compound  space group  system  method  absolute Seebeck coefficient S(T = 900 K) at doping level N = 1e+18 cm⁻³ [μV K⁻¹]  absolute Seebeck coefficient S(T = 900 K) at doping level N = 1e+19 cm⁻³ [μV K⁻¹]  absolute Seebeck coefficient S(T = 900 K) at doping level N = 1e+20 cm⁻³ [μV K⁻¹]  absolute Seebeck coefficient S(T = 900 K) at doping level N = 1e+21 cm⁻³ [μV K⁻¹]
tetragonal Ag2GaAlS4  I-4  p-type transport  HSE06+SOC  805  606  408  211
monoclinic LaAg(CO3)2  C2/c  n-type carriers  r²SCAN+SOC  -615  -417  -225  -65